Calculated properties

DFT (PBEsol) predicts that the (5 5 1̄)-oriented surface of Cu (Fm3̄m, no. 225) (miscut from (110), without reconstruction) (remark: not checked against measurements) has a workfunction of 4.52 eV. hybrid DFT (HSE06) gives Se on O's site in wurtzite ZnO (P63mc) (charge +1, spin 1/2, about C1 symmetry, nucleus: Se with 4 Zn at 2.38 to 2.49 Å, part of the defect and with the most spin) a site spin magnetisation (Voronoi-cell integration) of 0.532 electrons, an atomic s spin population ρs (PAW sphere) of 0.005 electrons and a p-orbital spin population in the atom's PAW sphere of 0.369 electrons.